Computed values

cadmium thiogermanate(001) surface (Cc) by r²SCAN → surface energy γ 0.46 J m⁻²
Sc5SbS4 (Immm) by r²SCAN → particle elongation (Gibbs–Wulff construction) 1.01, flatness of the Wulff construction 1.05, surface area fraction of the dominant form on the equilibrium crystal shape 60 %, Wulff-averaged surface energy 0.524 J m⁻², formation energy of a 5-nanometer particle -1.754 eV atom⁻¹, sphericity (Wulff construction) 0.83
Ca2Cu2Ag (Cmmm) by r²SCAN → bulk modulus B 49 GPa
Cu4ZrS4 (I-42m) by r²SCAN+rVV10 → calculated density 4.83 g/cm3, E_hull (compound itself excluded from the hull) 71 meV/atom, cohesive energy E_c 4.56 eV atom⁻¹
Nd5Bi3 (P63/mcm) by r²SCAN (remark: 4f moments left out) → total magnetic moment per atom 0.00 μB per atom
Fe5Co4Ge (C2/m), dilute As dopant by r²SCAN → solution energy of As relative to its pure element 0.22 eV, enthalpy of solution of As at saturation 0.48 eV, As-induced volume change per dopant atom 0.6 Å^3
OsSb16Si16Te47 (P1) by r²SCAN+rVV10 → bulk modulus B 27 GPa
Sr7Cu8CoO16 (Cm) by r²SCAN+U (remark: the magnetic order is undecided) → maximum atomic magnetic moment μ_max 2.61 Bohr magnetons, magnetic polarization J 0.08 T, magnetic energy difference ΔE = E_other − E_FM (lowest-energy other order) 1 meV per magnetic atom
CsNbSBr4 (C2) by HSE06+D3 → volume 31.3 Å^3/atom
In7Ga8Al16MoO48 (C2) by r²SCAN → calculated density 4.77 g/cm3, E_hull (compound itself excluded from the hull) 117 meV/atom, cohesive energy E_c 5.51 eV atom⁻¹
Tl3GdBr6(100) surface (C2) by r²SCAN+rVV10 → E_ads of CO (this calculation's functional) -0.206 eV, bond length of adsorbed CO 1.125 Å
La2GdO3(10-12) surface (P-3m1) by the study of adsorption in HSE06 (starting from r²SCAN's structures) → HSE06 adsorption energy of OH -2.03 eV
NaCuSe2 (Pnnm) by r²SCAN → calculated band-gap energy 0.68 eV
YPtGe (Pnma) by r²SCAN → bulk modulus B 131 GPa
W2Mn3Si(10-10) surface (P63/mmc) by r²SCAN → work function φ 4.53 eV
Y4Pt3Ga (Pm) by r²SCAN → calculated density 9.31 g/cm3, E_hull (compound itself excluded from the hull) 24 meV/atom, cohesive energy E_c 5.73 eV atom⁻¹, density of states at the Fermi level 0.61 per eV per atom
FeCo6 (R-3), (11-20) surface by r²SCAN → work function φ 4.39 eV
zinc hexathiohypodiphosphate(0001) surface (R-3) by r²SCAN+rVV10 → electron affinity χ from a semilocal functional 3.82 eV, depth of the valence band maximum below the vacuum level in semilocal DFT 6.36 eV
Zr5N2 (C2/c) by r²SCAN → surface energy of the most stable facet and termination 1.76 J m⁻², work function Φ for the most stable facet and termination 3.65 eV
L10 PdAg (P4/mmm), (110) surface by r²SCAN → surface energy γ 1.38 J m⁻²
ZnGaAsS (Pca21) by HSE06+D3 → enthalpy of formation -0.65 eV atom⁻¹
HgSn3SbP(20-1) surface (P21/m) by r²SCAN+rVV10 → surface energy γ 0.45 J m⁻²
Ruddlesden–Popper Sr3Zr2O7 (Cmc21) by HSE06 → enthalpy of formation -3.31 eV atom⁻¹
zircon-type calcium chromate(VI) by an optimally tuned hybrid (PBE-based) → calculated optimally tuned hybrid-functional separation between the lowest direct gap and the fundamental gap 0.00 eV, short-range HFX fraction α_SR (tuned) 20.6 %, Wannier function spread (tuning orbital) 1.07 Å²
Sc5Rh2In4(041) surface (Pbam) by r²SCAN → surface energy γ 1.32 J m⁻²
beta-PrZnPO(0001) surface (R-3m) by r²SCAN → surface energy γ 0.53 J m⁻²
AgCuHgSnSe4 (I-4) by r²SCAN → volume 26.4 Å^3/atom
La2Ni4CuGe3(100) surface (P-4m2), spin-unpolarized by r²SCAN → surface energy γ 1.37 J m⁻²
Y8V7O28(PO4) (I-4) by B3LYP → volume 12.0 Å^3/atom
Pd3Au13(311) surface (C2/m), slab: large by r²SCAN → adsorption energy E_ads of H at the r2SCAN level -0.19 eV, OOH adsorption energy (r2SCAN) 4.191 eV, r2SCAN adsorption energy of H relative to that of OOH -4.38 eV
LaRuSiN (P4/nmm) by r²SCAN (remark: the magnetic order is undecided) → maximum atomic magnetic moment μ_max 0.45 Bohr magnetons, magnetic polarization J 0.00 T, absolute spin polarisation at the Fermi level 0.00 %, magnetic energy difference ΔE = E_other − E_FM (lowest-energy other order) -3 meV per magnetic atom
Ba2Mn(AsO4)2 (P21/c) by r²SCAN+U → enthalpy of formation -2.35 eV atom⁻¹